Simulation summary

crystal, system, functional, remark, C_Q(¹⁷O) [MHz], quadrupolar asymmetry parameter η_Q
amorphous In-Ga-Zn-O (In:Ga:Zn = 1:1:2), "O atom (bonded to 1 In and 2 Zn; 3.25 Å from the defect) at an O vacancy (charge 0; the missing O was bonded to 1 In, 1 Ga and 2 Zn; nearest metals Zn at 1.8 Å, In at 1.9 Å, Zn at 1.9 Å, Ga at 2.5 Å and Zn at 3.4 Å)", DFT-r2SCAN, such values missed their lab check; a learned potential made the glass, 4.42, 0.59
a-In-Ga-O (cation ratio In:Ga = 2:1), "O atom (bonded to 1 In and 2 Ga; 2.73 Å from the defect) at an O vacancy holding one H (charge -1; as H on metal; the missing O was bonded to 1 In and 2 Ga; nearest metals In at 1.7 Å, Ga at 1.9 Å, Ga at 2.4 Å, In at 3.2 Å and Ga at 3.4 Å)", DFT-r2SCAN, "such values missed their lab check; a learned potential made the glass; it may ionize in a larger cell; metals trap two of the electrons, and in HSE06 such forms are almost never as stable as charge +1; the sign means little, as η is near 1", 4.42, 0.96